With r²SCAN, we obtain for RbK2AsO4 [I-42m] an energy above hull of 36 meV/atom, a cohesive energy of 3.92 eV/atom and a density of 3.26 g/cm³. With r²SCAN, we obtain for Y2RhPd [P4/mmm] a states at the Fermi level of 0.59 per eV per atom.